DFT results

With DFT-r2SCAN, we obtain for CdZn2WN4 (Pmn2_1) a density of 7.63 g/cm³, an energy above competing phases of 22 meV/atom and a cohesive energy of 4.21 eV/atom.
With HSEsol, we obtain for Ir2Si3Te (P2_1) a density of 9.94 g/cm³ and an energy above competing phases of 208 meV/atom.
Calculations on Sc2AlB6 (P6/mmm) with DFT-r2SCAN yield a density of 3.55 g/cm³, an energy above competing phases of 62 meV/atom, a cohesive energy of 6.05 eV/atom and a states at Fermi level of 0.23 per eV per atom.
With r2SCAN+rVV10, we obtain for Sb4Te2Se (P-3m1) a density of 5.97 g/cm³, an energy above competing phases of 20 meV/atom, a cohesive energy of 2.80 eV/atom and a states at Fermi level of 0.01 per eV per atom.
Calculations on HfTi3Ir4Sn4 (P-43m) with DFT-r2SCAN yield a density of 10.84 g/cm³, an energy above competing phases of 51 meV/atom, a cohesive energy of 5.85 eV/atom and a states at Fermi level of 1.04 per eV per atom.
Calculations on Li2BaCd4 (I4/mmm) with DFT-r2SCAN yield a density of 5.78 g/cm³, an energy above competing phases of 23 meV/atom, a cohesive energy of 1.64 eV/atom and a states at Fermi level of 0.45 per eV per atom.
With DFT-r2SCAN, we obtain for TiSi2-type TiGe2 a density of 6.71 g/cm³, an energy above competing phases of 52 meV/atom and a states at Fermi level of 0.33 per eV per atom. In the lab, it shows a density of 6.69 g/cm³ (TiSi2 type, X-ray).
With r2SCAN+rVV10, we obtain for C20H56Br (Cmm2) a density of 0.79 g/cm³, an energy above competing phases of 50 meV/atom, a cohesive energy of 3.90 eV/atom and a states at Fermi level of 0.03 per eV per atom.